Calculated properties

| Compound | Space group | Case | Theory | Longest center-to-vertex distance in the Hf coordination polyhedron [angstrom] | Lattice strain perpendicular to the (001) planes [%] |
|---|---|---|---|---|---|
| Hf₆TaNbC₈ | C2/m | -1.5% biaxial strain in the (001) plane | r2SCAN meta-GGA | 2.310 | 0.778 |